Computed values

We ran hybrid DFT (HSE06) on BaSrMgTe3 (space group Pnma) and found that its theoretical electronic band gap is 2.26 eV. We ran hybrid DFT (HSE06) on YBa2O3F (space group P4/nmm) and found that its theoretical electronic band gap is 4.94 eV. We ran hybrid DFT (HSE06) on Au2PtMgO4 (space group P2/m) and found that its theoretical electronic band gap is 0.76 eV. When Co2TlRbBr8 (space group P-1) is calculated with hybrid DFT (HSE06), the theoretical electronic band gap is 1.75 eV.